First-principles data

According to DFT-LDA, tetragonal Cu2 Mg1 S4 Sb1 (I-42m, No. 121) has a density of states within about 0.2 eV of the Fermi level of 0.399 states/eV per atom.
At the PET-MAD-S 1.6 (machine-learned potential) level, tetragonal Ga2 Ir1 Ru1 (P4/mmm, No. 123) shows a bulk modulus of 197 GPa.